compound	space group	case	method	longest distance from Sn to its first shell of neighbours [Å]	mean transverse strain [%]
SnSi₂	C2/m, No. 12	uniaxial strain ε = +2% along [001]	GGA-PBEsol	2.770	-0.612